Simulation summary

Crystal; Symmetry; Functional; Remark; Enthalpy of formation [eV atom⁻¹]
Tl3InSc4O8; Pm; HSE06; -; -2.42
Li-aegirine (FeLiSi2O6); C2/c, #15; r²SCAN+rVV10; not the ground state; -2.63